Q: What does PBEsol give for the band of the Mo-O stretch of O bonded to two Al and Mo (mixed with the skeletal bend at Al bonded to six O; one mode per cell) at the reacting site after the step MoF6 → MoF5* + F* on clean α-Al2O3(0001) surface (in-plane cell area of 1.4 nm²) (remark: not checked against measurements; the product may have lower forms)?
A: The per-cell infrared absorption intensity for light polarized normal to the surface is 31 km/mol.

Q: What does r2SCAN give for Ga_Si-Si_C in 4H-carborundum (space group P63mc) (ground-state configuration in each charge state) (remark: the pair may not be bound; not checked against measurements)?
A: The relaxation volume ΔV_rel of the -1 charge state, Fermi energy at the valence band edge is 19.5 Å^3, the relaxation volume in charge state -1 with the Fermi level at the conduction band minimum is 19.1 Å^3, the slope of defect formation energy vs. (001) biaxial tensile strain, charge state -1, Fermi level at VBM is -459 meV/%, the minimum ∂E_form/∂ε over orientations, uniaxial tension along [100] with lateral relaxation, charge state -1, Fermi level at E_v is -197 meV/% and the max ∂E_form/∂ε for [100] uniaxial stress, tension positive, maximum taken over orientations, charge state q = -1, ε_F = VBM is -177 meV/%.